{"compound": "CrTiBr6", "space_group": "P-31c, trigonal", "method": "r²SCAN+U+rVV10", "modulus of elasticity in shear [GPa]": 10, "Young's modulus (Y) [GPa]": 26}
{"compound": "Ti3Rh2In3", "space_group": "P-62m, hexagonal", "method": "r²SCAN", "modulus of elasticity in shear [GPa]": 63, "Young's modulus (Y) [GPa]": 163}